| Formula | Functional | Si-C distance to the leaving ligand in the reactant [Å] | Total Wiberg-Mayer bond order to the leaving ligand | Relaxed force constant of the bond that breaks [N/m] | Bader charge on the leaving ligand in the reactant [e] | Electronic dissociation energy to unrelaxed fragments [kJ/mol] |
|---|---|---|---|---|---|---|
| the gas-phase reaction Si(CF3)Cl3 → SiCl3 + CF3 | PBE0-D3(BJ) | 1.930 | 0.74 | 262 | -0.71 | 349 |
| gas-phase reaction SiMe3Br → SiMe2Br + Me | PBE0-D3(BJ) | 1.862 | 0.90 | 294 | -0.69 | 421 |